Computed values

Crystal  Method  Remark  Result
amorphous La74Zr26 oxynitride with 15% N  r²SCAN with HSE06's shift  a learned potential made the glass  computed Tauc gap 3.57 eV; refractive index at 633 nm 2.200
glassy SiAlON (28.8 at.% Si, 13 at.% Al, 20.4 at.% O and 37.8 at.% N)  r²SCAN+rVV10  a learned potential made the glass  density 2.994 g/cm³; Young's modulus 196 GPa; mean coordination of the cations 4.11; mean bond length 1.762 Å; formation energy -1.75 eV/atom
amorphous Zn62In38 oxide  r²SCAN with HSE06's shift  a learned potential made the glass  refractive index at 633 nm 2.156
glassy Si0.387C0.435N0.177:H (38 at.% H, density 2.478 g/cm³)  r²SCAN+rVV10  a learned potential made the glass  Young's modulus 185 GPa; mean coordination 3.78; mean bond length 1.797 Å; formation energy -0.163 eV/atom; pressure 9.4 GPa